| Compound | Symmetry | Functional | Absorption of a small sphere in water (400 to 700 nm) [μm²/μm³] | Absorption of a small sphere in water (700 to 1350 nm) [μm²/μm³] |
|---|---|---|---|---|
| Ga₂IrRhBa | I4̄m2 | r2SCAN meta-GGA | 19 | 5.6 |
| Ce3InC | Pm-3m | r2SCAN meta-GGA | 18 | 5.4 |
| Ga₄Re | Im3̄m | r2SCAN meta-GGA | 5.3 | 13 |
| Y6In5Sn | Immm | r2SCAN meta-GGA | 15 | 4.2 |
| Hf3Ir2In3 | P-62m | r2SCAN meta-GGA | 13 | 4.0 |
| Pt₄NiCo₃ | I4/mmm | r2SCAN meta-GGA | 12 | 4.1 |
| PtPd₄Ti | Cmmm | r2SCAN meta-GGA | 8.9 | 3.2 |
| Ga₂Ir₂Sr | P4/nmm | r2SCAN meta-GGA | 16 | 5.2 |